Simulation summary

In the lab, unstrained Cu2GeS3 (tetragonal) shows a density of 4.46 g/cm³ (experimental, not X-ray). DFT (r2SCAN) gives orthorhombic copper germanium sulfide (space group Imm2) (biaxial ε_∥ = +1.5%, (100) plane) a unit cell dimension a of 3.697 Å, a length of lattice vector b of 11.27 Å, a cell parameter along the c axis of 5.356 Å, a calculated density of 4.404 g cm⁻³, a mean nearest-neighbour distance of 2.260 Å and a d_min(Ge–first shell) of 2.221 Å.
DFT (r2SCAN) gives monoclinic AuCu5Ge2Mg8 (space group C2/m) a unit cell dimension a of 15.08 Å, a length of lattice vector b of 4.484 Å, a cell parameter along the c axis of 7.780 Å, a calculated density of 5.468 g cm⁻³, a mean nearest-neighbour distance of 2.706 Å and a cell angle beta (conventional cell) of 99.58 degrees.